DFT results

We ran HSE06 on VPtGa [Cmmm] and found that its calculated band gap is 0.0 eV.
We ran r²SCAN on FeRh₅Zn₄ [P4/mmm] and found that its interband ε2 (3 eV) is 14 and its interband ε2 (5 eV) is 5.0.